Computed values

With HSE06, we obtain for Ca3N2 (R-3c) a theoretical E_gap of 1.74 eV. In the lab, Ca3N2 (α, anti-bixbyite, Ia-3) shows a band gap of 1.55 eV. With r2SCAN+U+rVV10, we obtain for Ag₃FeCl₆ (No. 14) a total magnetic moment per atom of 0.00 μ_B/atom. Calculations on Zr₂Ni₉Ir (No. 115) with r2SCAN yield a highest magnetic moment on any atom of 0.80 μ_B, a saturation magnetisation μ_0M_s of 0.27 T, a Fermi-level spin polarization magnitude of 40 % and a lowest energy among non-FM spin configurations, referenced to FM of 163 meV per magnetic atom. With G₀W₀@HSE06, we obtain for Li₉(CN₂)₄(N₃) (No. 82) a lowest direct HSE06+G0W0 bandgap of 6.98 eV and a minimum direct gap minus fundamental gap (G0W0 on HSE06) of 0.00 eV. With r2SCAN+rVV10, we obtain for EuGa₂Se₄ (No. 66) (remark: the magnetic order is undecided) a total magnetic moment per atom of 1.00 μ_B/atom. Calculations on CaB₂C₆ (No. 22) with r2SCAN yield a crystallographic density D_x of 2.14 g/cm³, a formation energy ΔE_cp relative to the most competing phases of 20 meV per atom, an atomization energy per atom of 6.90 eV/atom and a D(E_F) of 0.003 per eV per atom. Calculations on Ba₂AuC₂ (No. 12) with PBE yield an average volume per atom of 28.6 Å³/atom. Calculations on potassium hexafluorobismuthate (No. 148) with PBE yield a formation energy of -2.21 eV/atom. With PBE, we obtain for Re3S3I2Cl (P-1) an average volume per atom of 38.2 Å³/atom. With r2SCAN, we obtain for NaRu₄O₈ (No. 87) a formation energy of -1.21 eV/atom. With r2SCAN linear response, mean field, we obtain for Ba₃FeOsO₇ (No. 107) (transition: Néel) a linear-response MFA antiferromagnetic transition temperature T_N of 783 K. Calculations on Cu3Si (Pm-3m) with r2SCAN yield a shear modulus G of 67 GPa and a Young's modulus (Y) of 176 GPa. With r2SCAN, we obtain for YZrBi (I4/mmm) a highest magnetic moment on any atom of 0.13 μ_B, a saturation magnetisation μ_0M_s of 0.07 T, a Fermi-level spin polarization magnitude of 29 % and a lowest energy among non-FM spin configurations, referenced to FM of 2.2 meV per magnetic atom. With r2SCAN, we obtain for LiAl(CN₂)₂ (No. 58) a crystallographic density D_x of 2.41 g/cm³, a formation energy ΔE_cp relative to the most competing phases of 15 meV per atom and an atomization energy per atom of 5.58 eV/atom. Calculations on chromium(III) oxychloride (No. 59) (compare: mixture) with LDA against the same mixture yield an energy above the competing phase assemblage in the local-density approximation of 71 meV per atom. With HSE06, we obtain for Pb2SnC12F6 (P1) a theoretical E_gap of 0.00 eV. Calculations on PbFe₂Si₂O₈ (No. 147) with r2SCAN+U yield a crystallographic density D_x of 4.36 g/cm³ and a formation energy ΔE_cp relative to the most competing phases of 54 meV per atom. Calculations on TlSnI3 (Cmcm) with HSE06 yield a theoretical smallest direct gap of 2.29 eV. Calculations on VMn₂As (No. 225) with r2SCAN yield a highest magnetic moment on any atom of 3.45 μ_B, a saturation magnetisation μ_0M_s of 0.87 T and a Fermi-level spin polarization magnitude of 71 %. Calculations on KTaF6 (P63/mmc) with HSE06 yield a theoretical E_gap of 8.72 eV. With r2SCAN, we obtain for LaAlF6 (R-3m) an average volume per atom of 11.5 Å³/atom. Calculations on Na₃Cu(PO₄)₂ (No. 12) with r2SCAN yield a crystallographic density D_x of 3.46 g/cm³, a formation energy ΔE_cp relative to the most competing phases of 34 meV per atom and an atomization energy per atom of 4.70 eV/atom. With r2SCAN, we obtain for Mn₄RhSb₄ (No. 194) a formation energy of -0.25 eV/atom. With HSE06, we obtain for LiBaPb₂MgF₉ (No. 8) a theoretical smallest direct gap of 6.12 eV, a crystallographic density D_x of 6.42 g/cm³ and a formation energy ΔE_cp relative to the most competing phases of 22 meV per atom.